Computed values

Within r2SCAN+rVV10 shifted to the HSE06 gap, Na2SrThCl8 (space group P2/m) is found to have a zero-frequency electronic refractive index of 1.66, an electronic dielectric constant of 2.76, a 589 nm refractive index of 1.68, a Δn(λ → ∞) of 0.032, a birefringence at 589 nm of 0.035 and an Abbe number of 42.
Within r2SCAN, Ir2HfGa (space group P4/mmm, #123) is found to have a free-carrier plasma frequency of 5.01 eV, a v_F,rms of 6.72 ×10⁵ m/s, a ρ_0λ product of 14.0 ×10⁻¹⁶ Ω m², a lowest plasma frequency ω_p of 2.76 eV, an ω_p,max of 7.76 eV and a figure of merit ρλ along the optimal transport axis of 6.30 ×10⁻¹⁶ Ω m².